Simulation summary

Sn2WO5 (P212121), no spin; DFT (r2SCAN); density: 6.93 g/cm³; cohesive energy: 5.37 eV/atom
actinium copper oxide (AcCuO₃) (Pm3̄m); DFT (r2SCAN); density: 9.38 g/cm³; cohesive energy: 5.47 eV/atom; states at Fermi level: 0.068 per eV per atom
Ce2N2Te (P-3m1); DFT (r2SCAN); density: 7.10 g/cm³; energy above competing phases: 75 meV/atom; cohesive energy: 5.68 eV/atom
lithium vanadium oxide (Li₂VO₃) (Cmcm); r2SCAN+U; density: 3.12 g/cm³; energy above competing phases: 35 meV/atom
CaZnPF (R3̄m); DFT (r2SCAN); density: 3.79 g/cm³; energy above competing phases: 34 meV/atom; cohesive energy: 4.04 eV/atom
Pd₄SiP (P4/mmm); DFT (PBEsol); density: 8.92 g/cm³; states at Fermi level: 0.63 per eV per atom
LaNi5H4 (P3m1); DFT (r2SCAN); density: 7.55 g/cm³; energy above competing phases: 145 meV/atom; cohesive energy: 3.84 eV/atom; states at Fermi level: 0.42 per eV per atom
sodium indium bromide (Na₂InBr₃) (P4/nmm); r2SCAN+rVV10; density: 3.88 g/cm³; energy above competing phases: 37 meV/atom; cohesive energy: 2.97 eV/atom
YHBr (R-3m); r2SCAN+rVV10; density: 4.67 g/cm³; cohesive energy: 4.18 eV/atom; states at Fermi level: 0.151 per eV per atom
Mg-In-Ga compound Mg₅InGa (P4/mmm); DFT (PBEsol); density: 3.32 g/cm³; states at Fermi level: 0.35 per eV per atom
thallium iodide (TlI₃) (C2/m); r2SCAN+rVV10; density: 5.82 g/cm³; cohesive energy: 2.02 eV/atom
lithium calcium zinc fluoride (Li₈Ca₃ZnF₁₆) (P4/nmm); DFT (r2SCAN); density: 3.14 g/cm³; energy above competing phases: 31 meV/atom; cohesive energy: 4.65 eV/atom
ScFeGe (P-62m); DFT (r2SCAN); density: 5.87 g/cm³; energy above competing phases: 23 meV/atom; cohesive energy: 4.76 eV/atom; states at Fermi level: 0.24 per eV per atom
Sr(HF)2(HF2)F (Cmce); DFT (r2SCAN); density: 3.15 g/cm³; energy above competing phases: 10 meV/atom; cohesive energy: 4.01 eV/atom
NaBe₂(BO₃)F₂ (P2₁); DFT (r2SCAN); density: 2.51 g/cm³; energy above competing phases: 15 meV/atom; cohesive energy: 5.77 eV/atom
scandium aluminum oxide (ScAl₃O₆) (P1); DFT (PBEsol); density: 2.68 g/cm³
HAsO₂ (P2₁); r2SCAN+D4; density: 3.63 g/cm³; energy above competing phases: 12 meV/atom
ordered ZnSn₀.₅Si₀.₅Sb₂ (I4̄); DFT (r2SCAN); density: 5.39 g/cm³
Ti-Zn compound TiZn₂ (Fd3̄m); DFT (r2SCAN); density: 6.67 g/cm³; energy above competing phases: -53 meV/atom; cohesive energy: 2.82 eV/atom; states at Fermi level: 0.40 per eV per atom
NaZr₂S₃Cl₃ (P31m); r2SCAN+rVV10; density: 3.06 g/cm³; energy above competing phases: 87 meV/atom; cohesive energy: 4.82 eV/atom
La₂O₂Se (P3̄m1); r2SCAN+rVV10; density: 6.28 g/cm³; energy above competing phases: -113 meV/atom; cohesive energy: 6.80 eV/atom
Ca-Tl-In compound CaTl₂In (P4/mmm); DFT (PBEsol); density: 8.88 g/cm³; states at Fermi level: 0.51 per eV per atom
rubidium oxide (Rb₂O₂) (Immm); r2SCAN+rVV10; density: 3.92 g/cm³; energy above competing phases: -96 meV/atom; cohesive energy: 3.02 eV/atom; vs experiment: density 3.802 g/cm³ (X-ray density)
Cs₃SbBr₆ (Fm3̄m); r2SCAN+rVV10; density: 3.68 g/cm³; energy above competing phases: 103 meV/atom; cohesive energy: 2.86 eV/atom